Formula	Case	Functional	Remark	D(0 K) [eV]
gas-phase elimination of the NH2⁻ anion from RuCl(NH2)⁻ to leave RuCl	-	ωB97M-V//ωB97X-D3(BJ)	not checked against measurements	4.19
gas-phase dissociation BMe(OMe)⁻ → B(OMe) + CH3⁻	-	ωB97M-V//ωB97X-D3(BJ)	not checked against measurements	2.43
reaction ReOF3⁺(g) → ReF3⁺(g) + O(g)	-	ωB97M-V//ωB97X-D3(BJ)	not checked against measurements	5.26
gas-phase dissociation Mg(NEtMe)(OH)⁻ → Mg(OH) + NEtMe⁻	-	ωB97M-V//ωB97X-D3(BJ)	not checked against measurements	2.61
gas-phase fragmentation of the FeF3⁻ anion to F⁻ and neutral FeF2	-	ωB97M-V//ωB97X-D3(BJ)	not checked against measurements; unsure, as CCSD(T) disagrees	3.54
reaction CoCl2(C2H4)⁺(g) → CoCl(C2H4)⁺(g) + Cl(g)	-	ωB97M-V//ωB97X-D3(BJ)	not checked against measurements; a ground state's spin is unsure	1.67
the gas-phase dissociation SiMe2(NHtBu)⁻ → SiMe2⁻ + NHtBu	-	ωB97M-V//ωB97X-D3(BJ)	not checked against measurements	3.67
gas-phase dissociation TaCl4(NHMe)⁻ → TaCl4⁻ + NHMe	-	ωB97M-V//ωB97X-D3(BJ)	not checked against measurements; a ground state's spin is unsure	3.71
the gas-phase dissociation OsCl⁺ → Os + Cl⁺	-	ωB97M-V//ωB97X-D3(BJ)	not checked against measurements; includes a large, rough spin-orbit shift	7.90
gas-phase fragmentation of the RhO2⁻ anion to O⁻ and neutral RhO	-	ωB97M-V//ωB97X-D3(BJ)	not checked against measurements; unsure, as CCSD(T) disagrees	4.99
gas-phase dissociation BH3(CO)⁺ (rearranged) → BH3⁺ + CO	-	ωB97M-V//ωB97X-D3(BJ)	not checked against measurements	2.37
gas-phase dissociation SiMe2F(NHSiMe3)⁺ → SiMeF(NHSiMe3)⁺ + CH3	-	ωB97M-V//ωB97X-D3(BJ)	not checked against measurements	1.43
the gas-phase dissociation CFCl2⁺ → CFCl + Cl⁺	-	ωB97M-V//ωB97X-D3(BJ)	not checked against measurements	7.37
the gas-phase dissociation IrFCl⁺ → IrF + Cl⁺	-	ωB97M-V//ωB97X-D3(BJ)	not checked against measurements; includes a large, rough spin-orbit shift	6.76
gas-phase dissociation AlMe(OH2)⁺ → AlMe⁺ + H2O	-	ωB97M-V//ωB97X-D3(BJ)	not checked against measurements	1.43
gas-phase unimolecular decomposition of the WHF2 cation to WHF + F⁺	-	ωB97M-V//ωB97X-D3(BJ)	not checked against measurements	15.11
reaction SiHI2⁺(g) → SiHI⁺(g) + I(g)	-	ωB97M-V//ωB97X-D3(BJ)	not checked against measurements	3.19
the gas-phase dissociation PO(OMe)2⁺ → PO(OMe)⁺ + OCH3	-	ωB97M-V//ωB97X-D3(BJ)	not checked against measurements	4.98
Rh(PH3)⁺(g) → Rh(g) + PH3⁺(g)	-	ωB97M-V//ωB97X-D3(BJ)	not checked against measurements; a ground state's spin is unsure; an atom's spin-orbit lowering may be too small	4.93
bond cleavage in gaseous MnH(CO)3⁻ yielding Mn(CO)3⁻ and a neutral H atom	-	ωB97M-V//ωB97X-D3(BJ)	not checked against measurements; spin-contaminated; a ground state's spin is unsure	2.95
the gas-phase dissociation AlMe2(OCH2CF3)⁺ (rearranged) → AlMe2 + OCH2CF3⁺ (rearranged)	-	ωB97M-V//ωB97X-D3(BJ)	not checked against measurements	4.17
the gas-phase dissociation MoO2(NH2)2⁺ → MoO2(NH2)⁺ + NH2	-	ωB97M-V//ωB97X-D3(BJ)	not checked against measurements	2.76
gas-phase dissociation OsMe3⁺ → OsMe2⁺ + CH3	-	ωB97M-V//ωB97X-D3(BJ)	not checked against measurements	2.94
the gas-phase dissociation Al(SiH3)Cl2⁻ → AlCl2 + SiH3⁻	-	ωB97M-V//ωB97X-D3(BJ)	not checked against measurements	2.74
gas-phase dissociation GaMe(OAc)⁺ → GaMe + OAc⁺ (rearranged)	-	ωB97M-V//ωB97X-D3(BJ)	not checked against measurements	4.39
gas-phase dissociation CuCp(NH3)⁺ → Cu(NH3)⁺ + Cp	-	ωB97M-V//ωB97X-D3(BJ)	not checked against measurements	2.22
gas-phase dissociation GaMe2(CH2Ph)⁻ → GaMe2⁻ + CH2Ph	-	ωB97M-V//ωB97X-D3(BJ)	not checked against measurements	1.92
gas-phase dissociation RuCpMe(CO)⁺ → RuCpMe + CO⁺	-	ωB97M-V//ωB97X-D3(BJ)	not checked against measurements	8.78
gas-phase fragmentation of the AlFBr⁻ anion to Br⁻ and neutral AlF	-	ωB97M-V//ωB97X-D3(BJ)	not checked against measurements	1.13
reaction Si(CF3)Cl3⁺(g) → Si(CF3)Cl2⁺(g) + Cl(g)	-	ωB97M-V//ωB97X-D3(BJ)	not checked against measurements	2.09
gas-phase unimolecular decomposition of the GaCl(NH2) cation to Ga(NH2) + Cl⁺	-	ωB97M-V//ωB97X-D3(BJ)	not checked against measurements	7.95
gas-phase dissociation Zn(acac)⁻ → Zn + acac⁻	acac: acetylacetonato	ωB97M-V//ωB97X-D3(BJ)	not checked against measurements	0.30